Simulation summary

Si: the Si(001) surface with 1 Cl, 3 Ge and 2 Si added, structure 83a1b3 by PBEsol => E − E_start -0.57 eV
SiO2: α-quartz with 1 N and 2 H added, and 1 O removed, structure b349d9 by PBEsol => E − E_start -0.73 eV
GaN: the GaN(10−10) surface with 4 Mg added and 3 Ga removed, structure 040ab9 by PBEsol => E − E_start -1.21 eV
AlN: AlN with 1 Ge added, and 1 Al and 2 N removed, in charge state −1, structure 2dd49e by r2SCAN => E − E_start -1.04 eV
Al2O3: α-Al2O3 with 1 Hf, 2 O and 1 H added, and 1 Al removed, in charge state +2, structure f24704 by PBEsol => E − E_start 1.03 eV
HfO2: monoclinic HfO2 with 1 C and 1 F added, and 3 O removed, in charge state −1, structure 30e0c3 by PBEsol => E − E_start -0.29 eV
Ge: germanium with 1 B and 1 N added, and 3 Ge removed, in charge state −1, structure 1dbf1c by r2SCAN => E − E_start -0.85 eV
BN: monolayer hexagonal BN with 2 B removed, structure d6cfb2 by PBEsol => E − E_start 1.44 eV
SiC: 4H-SiC with 1 B, 2 C and 1 N added, and 1 Si removed, in charge state +1, structure 5a9776 by r2SCAN => E − E_start -0.11 eV
ZrO2: monoclinic ZrO2 with 1 C and 1 Y added, and 1 Zr removed, in charge state −1, structure a8faf2 by r2SCAN => E − E_start -0.53 eV
C: diamond with 1 Si added and 2 C removed, structure 3f4c45 by PBEsol => E − E_start -4.62 eV
MoS2: monolayer MoS2 with 2 C and 2 H added, and 2 S removed, structure edb2a6 by PBEsol => E − E_start 0.60 eV